At the RPBE on rescaled r2SCAN geometries level, the B-C pair (interstitial B and interstitial C) in Cu (Fm-3m) (108-site supercell, 4.35 Å apart, sharing no host neighbours, B beside 6 Cu, C beside 6 Cu) (remark: not checked against measurements; the lone B has another site of nearly the same energy) shows a binding energy (positive if they attract) of 0.046 eV.